Ti (space group P6/mmm), (20-21) surface by r2SCAN meta-GGA => γ_surf 2.1 J/m2; vs expt.: Ti (P63/mmc): mean surface energy 1.7 J/m²
(102) orthorhombic CrSiZr surface (space group Pnma, No. 62) by r2SCAN meta-GGA => γ_surf 2.2 J/m2
(111) cubic CeOs2 surface (space group Fd-3m, No. 227), another cut by r2SCAN meta-GGA => γ_surf 2.1 J/m2
(331) cubic LuNbOs2 surface (space group Fm-3m, No. 225) by r2SCAN meta-GGA => γ_surf 2.7 J/m2
(331) cubic Ru2SbSc surface (space group Fm-3m, No. 225) by r2SCAN+rVV10 => γ_surf 2.4 J/m2
(11-20) hexagonal CoTl2Zr6 surface (space group P-62m, No. 189) by r2SCAN meta-GGA => γ_surf 1.4 J/m2